* Ba2MgF6 (I4/mmm), -0.75% biaxial strain in the (001) plane: r2SCAN lattice constant a 4.003 Å, lattice constant c 16.51 Å, density 5.184 g/cm³, mean distance to the nearest neighbour 2.239 Å, shortest distance from Ba to its first shell of neighbours 2.590 Å, longest distance from Ba to its first shell of neighbours 3.190 Å
* AsMoP (Cmc2_1, #36): r2SCAN lattice constant a 3.203 Å, lattice constant b 11.51 Å, lattice constant c 5.154 Å, density 7.055 g/cm³, mean distance to the nearest neighbour 2.354 Å
* Al3PAs2 (I-4m2): r2SCAN lattice constant a 3.967 Å, lattice constant c 16.81 Å, density 3.287 g/cm³, mean distance to the nearest neighbour 2.419 Å, shortest distance from Al to its first shell of neighbours 2.392 Å, longest distance from Al to its first shell of neighbours 2.447 Å
* GeInLa2Zn2 (Amm2, #38): PBEsol lattice constant a 7.830 Å, lattice constant b 4.558 Å, lattice constant c 7.901 Å, density 7.019 g/cm³, mean distance to the nearest neighbour 2.841 Å, mean distance from In to its 3 nearest neighbours 2.633 Å
* IrN2 (P21/c), -2.4% biaxial strain in the (010) plane: HSE06 lattice constant a 4.687 Å, lattice constant b 4.907 Å, lattice constant c 4.726 Å, density 14.15 g/cm³, mean distance to the nearest neighbour 1.601 Å, shortest distance from N to its first shell of neighbours 1.403 Å
* 2H-tungsten(IV) sulfide, -1% (0001) biaxial strain: r2SCAN+D3(BJ) lattice constant a 3.137 Å, lattice constant c 12.44 Å, density 7.765 g/cm³, mean distance to the nearest neighbour 2.398 Å, shortest distance from W to its first shell of neighbours 2.398 Å, longest distance from W to its first shell of neighbours 2.398 Å; vs experiment: unstrained WS2 (tungstenite, P63/mmc): a = 3.154, c = 12.362 Å, density = 7.7325 g/cm³ (X-ray)
* Ir2LaNbTa (I-4m2, #119): r2SCAN lattice constant a 4.474 Å, lattice constant c 10.63 Å, density 12.44 g/cm³, mean distance to the nearest neighbour 2.756 Å
* In6Ir (P4/mmm, #123): r2SCAN lattice constant a 4.590 Å, lattice constant c 7.991 Å, density 8.691 g/cm³, mean distance to the nearest neighbour 2.902 Å, shortest distance from Ir to its first shell of neighbours 2.765 Å, longest distance from Ir to its first shell of neighbours 2.765 Å